Calculated properties

HSE06 gives ordered Sr0.75Ca0.25B2O4 (Pba2) a calculated band gap of 7.0 eV.
r²SCAN predicts that Cs2 Ge1 O4 Sr1 (P21/m) has an optical dielectric constant calculated with r2SCAN of 3.01.
AMSET without the carriers' screening of phonons (r²SCAN's bands fitted to HSE06's, with spin-orbit coupling) predicts that As1 Au2 Sb1 Te2 (P21) has an AMSET-calculated electron mobility μe at 600 K of 560 cm²/(V s), a S (AMSET, ne = 10¹⁹ cm⁻³, T = 600 K) of -323 uV/K, an AMSET-calculated n-type mobility at 600 K along the axis with the second-highest mobility of 597 cm²/(V s), an intrinsic electron–polar-phonon scattering rate at 600 K of 8.4 per ps, a POP share of the total electron scattering rate at 600 K (pure crystal) of 79 % and an electrical conductivity at an electron concentration of 10¹⁹ cm⁻³ and 600 K (AMSET) of 514 S/cm.
Boltzmann equation in PET-OMat, on a structure that the potential relaxed and DFT didn't predicts that Al1 Mo1 O3 (R3m) (temperature: 300) has a mean ratio of phonon linewidth to phonon frequency at 300 K from the Boltzmann equation with MLIP force constants of 0.52 %, an off-diagonal share of the lattice thermal conductivity at 300 K in an MLIP-based BTE calculation of 0.38 %, a relative contribution of four-phonon processes to the scattering of heat-carrying modes at 300 K, from the Boltzmann transport equation with a machine-learned potential of 2.1 % and a κ-weighted median phonon MFP (MLIP, BTE, 300 K) of 98.3 nm.